HfTa3C4 (Pm-3m, cubic), keeping the Ta3NbC4 lattice by MACE-MPA-0 (machine-learned potential) -> polycrystalline shear modulus in the Voigt-Reuss-Hill approximation 239.4 GPa, Hill-averaged Young's modulus 594.6 GPa, elastic stiffness c11 774.7 GPa, elastic stiffness c12 188.1 GPa, elastic stiffness c44 209.0 GPa, ν_VRH 0.242
HfSnNbS6 (P3m1, trigonal) by PBE+D3(BJ) -> computed VBM–CBM gap 0.00 eV
Al4Sb3As (P-43m, cubic) by PET-MAD-S 1.6 (machine-learned potential) -> polycrystalline shear modulus in the Voigt-Reuss-Hill approximation 29.82 GPa, Hill-averaged Young's modulus 75.60 GPa, elastic stiffness c11 80.69 GPa, elastic stiffness c12 41.01 GPa, elastic stiffness c44 39.19 GPa
FeCo2Sn3 (Cmmm, orthorhombic), uniaxially strained by +1% along [100] by PET-OMat-S (machine-learned potential) -> E(ε) − E(0) 0.477 meV atom⁻¹, uniaxial stress (tension positive) 0.847 GPa